Computed values

Compound	Space group	Method	High-frequency dielectric constant calculated with r2SCAN
Zr5Pt2Au3In3Sn2	Imm2	r2SCAN, on the structure from HSEsol	17.92
monoclinic InGa4Al5Sb8As2	P2	r2SCAN, on the structure from r2SCANh	11.94
monoclinic Li2CaSnGeTe4	Cm	r2SCAN, on the structure from r2SCANh	11.38
monoclinic CaZnTaN3	Cc	r2SCAN, on the structure from HSE06	5.59